Simulation summary

r2SCAN+rVV10 run on GaAs(100)-(2×2), ending in As dimers with one H each, C atom (in C5H16NSi, which has no bond to the surface; bonded to 3 H and Si; C-Si 1.85 Å; one of 2 alike) of reacted SiMe3(NMe2) (turned into C5H16NSi (with H from the slab, with no bond to the surface)), coverage 0.78 per nm² (remark: other products may be lower) finished: internuclear distance of the carbon-hydrogen bond = 1.09 angstrom, vertical distance above the highest heavy atom of the adsorbate-free surface = 2.1 angstrom
r2SCAN+rVV10 run on hydroxylated (0001) slab of wurtzite ZnO (bridging OH: 5.6 nm⁻²), C atom (in C10H14InO4; bonded to 3 H and C; one of 4 alike) of the adsorbed product of the step O-H* + In(acac)3 → O-In(acac)2* + Hacac, adsorbed at a surface density of 0.92 × 10¹⁴ per cm² (remark: the slab has an unscreened polarization field; the product may have lower forms) finished: internuclear distance of the carbon-hydrogen bond = 1.09 angstrom, C–C bond length = 1.51 angstrom, vertical distance above the highest heavy atom of the adsorbate-free surface = 3.8 angstrom